formula; symmetry; case; method; calculated band gap [eV]
K3BP2(110) slab; C2/c; 18.5 Å thin film; HISS; 2.18
Ta2CN; Cmc21; (110) surface, 8.2 Å film; r²SCAN+rVV10; 0.00